CsRbHgGeSe$_4$ [I222, no. 23]
functional: PET-OMAD-S (machine-learned potential)
formation energy from the elements: -0.70 eV atom⁻¹